Computed values

Crystal & Space group & System & Theory & Remark & Result \\
\hline
monoclinic HfO₂ & - & Ta substitutional on Hf neighboring a Ba substitutional on Hf, q = -1 & DFT-r2SCAN & - & q_Bader(O) for one atom 3.2 Å from the defect center -1.32 e; average Bader charge of 2 O atoms 3.4 Å from the defect center -1.34 e; q_Bader(Hf) for one atom 3.7 Å from the defect center 2.61 e; q_Bader(O) for one atom 3.7 Å from the defect center -1.33 e; average Bader charge of 2 O atoms 3.8 Å from the defect center -1.32 e; q_Bader(O) for one atom 4.1 Å from the defect center -1.35 e \\
HfO₄Zr & Pc, monoclinic & Ti substitutional on Hf neighboring a La substitutional on Zr, polar orthorhombic phase, alternating Hf/Zr (001) layers, charge state -1 & DFT-r2SCAN & - & q_Bader(O) for one atom 0.9 Å from the defect center -1.23 e; q_Bader(O) for one atom 2.1 Å from the defect center -1.25 e; q_Bader(O) for one atom 2.2 Å from the defect center -1.30 e; q_Bader(O) for one atom 2.6 Å from the defect center -1.31 e; q_Bader(O) for one atom 2.7 Å from the defect center -1.29 e; q_Bader(O) for one atom 2.9 Å from the defect center -1.33 e \\
bare m-ZrO₂(1̄11) surface & - & surface O atom (bonded to H and 2 Zr; donating an H bond to S; 0.1 Å above the adsorbate-free surface's top heavy atom) beside reacted BuSH (split into C4H9S (on Zr) and H (on O)), coverage = 0.75/nm2 & r²SCAN on r²SCAN+rVV10 geometries & other products may be lower & ground-state Bader charge of O -1.33 e; atoms-in-molecules (AIM) charge on O with the core vacancy present and its charge counted -0.83 e \\